Simulation summary

Task: estimate the LAK on r2SCAN geometries result for an O atom (bonded to 1 In, 1 Ga and 1 Zn; to 2 In, 1 Ga and 1 Zn without the defect; 2.61 Å from the defect) at an O vacancy (charge 0; the missing O was bonded to 1 In, 1 Ga and 1 Zn; nearest metals In at 1.6 Å, Ga at 1.6 Å, Zn at 2.7 Å, Zn at 3.1 Å and Ga at 3.4 Å) in glassy InGaZnO₄ (remark: such values missed their lab check; a learned potential made the glass).
Answer: quadrupole coupling C_Q of ¹⁷O 3.43 MHz